Crystal; Case; Method; Remark; Isotropic part of the ¹¹⁵In hyperfine interaction [MHz]; Anisotropic ¹¹⁵In hyperfine interaction constant b (A∥ = a + 2b) [MHz]
bixbyite In2O3; cadmium dopant on an indium site (CdIn), charge 0, spin 1/2, on the In site with 6 O at a mean 2.19 Å, about C2 symmetry, nucleus: In with 6 O at 2.13 to 2.20 Å, 4.14 Å from the atom with the most spin, mean of 2 alike; r²SCAN on HSE06 geometries; the isotropic part lacks core polarization; -29.7; -0.42